We ran HSE06 hybrid DFT on Cr on Ga's site in wurtzite GaN (P63mc) (charge -1, spin 2, about C3v symmetry, nucleus: Ga with 4 N at 1.92 to 1.97 Å, 3.17 Å from the atom with the most spin, mean of 3 alike) (remark: the isotropic part lacks core polarization) and found that its gallium-69 hyperfine parameter along the principal axis of weakest coupling is 19.3 MHz, its ⁶⁹Ga A-tensor eigenvalue of intermediate magnitude is 19.7 MHz and its principal value of A(⁶⁹Ga) with the greatest magnitude is 22.2 MHz.
When intact adsorbed HBr on bare W(110) surface (coverage 0.88 per nm²) is calculated with r2SCAN on r2SCAN+rVV10 geometries (remark: at best metastable, as a reacted form is lower), the work function after adsorption is 4.34 eV.
When an adsorbed Ag monomer on Mo(110) stretched biaxially by 3% is calculated with r2SCAN+rVV10, the nearest-neighbor Mo distance at the lowest-energy site is 2.73 Å, the adatom height at the lowest-energy site, relative to the outermost atom of the clean surface is 2.14 Å, the net atomic charge from Bader analysis at the most stable site is -0.28 e and the abs(μ_spin) on the adatom (Hirshfeld, lowest site) is 0.00 μ_B.
When rhenium replacing niobium in rhombohedral lithium niobate (R3c, No. 161) is calculated with r2SCAN meta-GGA (remark: the spin is unsure), the no. of unpaired e⁻ (charge +2) is 0.0, the no. of unpaired e⁻ (charge +1) is 1, the no. of unpaired e⁻ (charge 0) is 2, the no. of unpaired e⁻ (charge -1) is 3, the Re local moment for q = +1 (PAW sphere) is 0.71 μ_B and the Re local moment for q = 0 (PAW sphere) is 1.47 μ_B.
We ran r2SCAN+rVV10 on an F atom (bonded to Hf of the surface; one of 2 alike) of reacted NF3 (split into NO (with O from the slab, with no bond to the surface) and 3 × F (on Hf)) on amorphous HfO2 surface at a coverage of 6.7 F atoms per nm² (coverage 0.84 per nm²) (remark: one small patch, and a learned potential made the glass; the surface is metastable, as it has a lower form; other products may be lower) and found that its adsorbate–surface F–Hf bond length is 2.03 Å and its vertical distance above the highest heavy atom of the adsorbate-free surface is -1.4 Å.
When the reaction Al-N + NH3 → Al-NH2 + H-N of one molecule with one Al-N bond in glassy Al3O3N (at one 2.04 Å bond picked as typical, with the attacked Al bonded to 4 O and 1 N, and the leaving N to 4 Al at angles of 108°, 117° and 124° to the bond, before the molecule comes) is calculated with r2SCAN+rVV10 (remark: a learned potential made the glass), the atoms-in-molecules (AIM) charge on the Al undergoing attack is 2.50 e and the net Bader charge on the departing N is -2.35 e.
We ran optB88-vdW//rev-vdW-DF2 on the reaction Ni(cyclo[CCHCHCHCH])(Cp)* → Ni(Cp)* + cyclo[CCHCHCHCH]* on Ni/Si-terminated NiSi(010) (axes b < a < c) (remark: this method puts whole depositions too far uphill; an adsorbate's ring lies on the surface, and has nearly left its metal) and found that its energy of reaction with all species adsorbed separately is -0.57 eV.
When gas-phase ligand exchange between In(CH3)3 and GeH4 to form InH(CH3)2 and GeH3CH3 is calculated with ωB97X-D3(BJ), the singlet TS entropy relative to isolated reactants (T = 298 K, p = 1 bar) is -158.3 J/(mol K) and the vibrational zero-point component of Δ‡H on the singlet PES referenced to the separated reactants is 8.2 kJ mol⁻¹.
When a single Cr adatom on the Ti(0001) surface is calculated with transition-state theory on r2SCAN+rVV10 with PBEsol's prefactor (remark: this method missed its lab check on barriers; only a scale, as the barrier is under 3 kT), the hop frequency per pathway in the easiest direction at 25 °C is 1.4e+12 s⁻¹, the hop frequency per pathway in the easiest direction at 100 °C is 1.5e+12 s⁻¹, the hop frequency per pathway in the easiest direction at 250 °C is 1.7e+12 s⁻¹ and the hop frequency per pathway in the easiest direction at 400 °C is 1.7e+12 s⁻¹.
When an In atom (neighbours O at 2.05, 2.06, 2.12, 2.27 and 2.33 Å; nearest metal In at 3.28 Å; 6.58 Å from the defect) at an O vacancy holding one H (charge 0; as H on metal; the missing O was bonded to 2 In and 1 Zn; nearest metals In at 2.0 Å, Zn at 2.1 Å, In at 2.6 Å, Ga at 3.2 Å and Ga at 3.3 Å) in a-InGaZnO4 cooled at a rate of 270 × 10¹² K/s is calculated with LAK on r2SCAN geometries (remark: a learned potential made the glass; it may ionize in a larger cell; this form is never the stable one in HSE06), the s-projected atomic spin population (PAW sphere) is 0.009 electrons, the p component of the local spin magnetization in the PAW sphere is 0.004 electrons and the d-orbital spin population in the atom's PAW sphere is 0.000 electrons.
We ran r2SCAN meta-GGA on an O atom (bonded to 4 Zn; to 1 Ga and 3 Zn without the defect; 2.36 Å from the defect) at an O vacancy with one H 3.9 Å away (charge -1; as H on metal; the missing O was bonded to 1 Ga and 3 Zn; the metals nearest to the vacant site are Zn at 1.5 Å, Zn at 1.6 Å, Zn at 1.8 Å, Zn at 2.0 Å and Zn at 3.3 Å) in amorphous Ga-Zn oxide (Ga:Zn = 1:2) (remark: not checked against measurements; a learned potential made the glass; metals trap two of the electrons, and in HSE06 such forms are almost never as stable as charge +1; without the cell's charged background, about 0.2 eV higher per unit of positive charge; with the core hole its sign may differ) and found that its O 1s XPS binding energy shift (initial-state approximation) referenced to the mean of all O sites in the defect-free film is -0.21 eV and its ΔE_B(O 1s, initial state) with respect to the same site in the defect-free cell is 0.07 eV.
When P migration by the interstitial mechanism in ZrSi2 (Cmcm) (at rest P takes a site of Si and pushes that atom out) is calculated with RPBE on rescaled r2SCAN geometries (remark: not checked against measurements; a lower path may have been missed), the E_m in the (010) plane (w/o ZPE) is 1.01 eV and the ZPE-corrected (010) in-plane migration barrier (ZPE from r2SCAN) is 1.00 eV.
We ran rev-vdW-DF2 on Co(acac)3 adsorbed on Si-terminated CoSi2(111) precovered with 5.4 Cl per nm² (1.49 nm² cell, acac: acetylacetonate) and found that its sum of net atomic Bader charges over the adsorbate is -0.97 e, its adsorbate-induced work function change is -1.16 eV and its highest harmonic wavenumber of the adsorbate is 3120 1/cm.
When a Ga atom (bonded to 4 O; 2.77 Å from the defect) at an O vacancy with one H 2.0 Å away (charge -1; as H on metal; the missing O was bonded to 1 In and 2 Ga; the metals nearest to the vacant site are Ga at 1.5 Å, In at 1.6 Å, Ga at 2.3 Å, Ga at 3.3 Å and Zn at 3.6 Å) in amorphous In-Ga-Zn-O (In:Ga:Zn = 1:4:1) is calculated with LAK on r2SCAN geometries (remark: such values missed their lab check; a learned potential made the glass; metals trap two of the electrons, and in HSE06 such forms are almost never as stable as charge +1), the ⁷¹Ga NMR quadrupolar coupling parameter C_Q is 16.1 MHz.
When the reaction O-WCl4* + H2O2 → O-WCl3(OOH)* + HCl (co-reactant's ligand exchange; following O-H* + WCl5 → O-WCl4* + HCl; the grafted W is bonded to one O and one OH of the surface) on hydroxylated α-cristobalite SiO2(101) with 4.9 single silanols per nm² (1.63 nm² cell) is calculated with rev-vdW-DF2//r2SCAN+rVV10 (remark: r2SCAN+rVV10 missed its lab check on barriers; a lower path may exist; the saddle may be that of another motion), the activation barrier relative to the adsorbed state is 0.95 eV, the ΔE_TS with reactants at infinite separation as reference is -0.23 eV, the E_a,rev (from an intermediate) is 0.22 eV and the maximum uphill energy along the full pathway through desorption, from any state to any later one is 1.05 eV.
We ran rev-vdW-DF2 on an ordered monolayer of the amine C6H7N (R-NH2 → RNH2*, R = phenyl) on clean palladium (111) surface (4.36 molecules per nm², 2 per cell) (remark: this kind of calculation missed its lab check; r2SCAN+rVV10's magnetism here may be an artefact; such tilts were far too large; not every molecule is bonded to the surface) and found that its avg. tail tilt vs. surface normal is 43.5 °.